Simulation summary

interstitial H near the interface of amorphous Al2O3 on amorphous SiO2, 4.3 Å into the amorphous SiO2 from interface 2, bonded to 1 O at charge +1, bonded to 1 Si at charge -1 by HSE06 hybrid DFT (remark: one site in one model; a metastable level; its rebonding leaves an atom further out short of a bond; the H stays a proton, with its electrons on the stack's own atoms; its depth differs with its charge; this method missed its lab check) => transition level above valence band of amorphous Al2O3 (+1/0) 4.67 eV, transition level below conduction band of amorphous Al2O3 (+1/0) 0.77 eV, transition level above valence band of amorphous SiO2 (+1/0) 5.16 eV, transition level below conduction band of amorphous SiO2 (+1/0) 2.32 eV